amorphous InGaZnO4 of low density (5.53 g/cm³), Zn atom (bonded to 4 O; 2.86 Å from the defect) at interstitial H (charge -1; as H on metal; nearest metals Ga at 1.7 Å, Ga at 2.0 Å, Zn at 2.9 Å, Ga at 2.9 Å and Ga at 3.4 Å); r2SCAN (remark: such values missed their lab check; a learned potential made the glass; usually not the lowest form at this charge; includes a lasting rearrangement of the glass; the sign means little, as η is near 1); C_Q(⁶⁷Zn): 12.1 MHz; ηQ: 0.99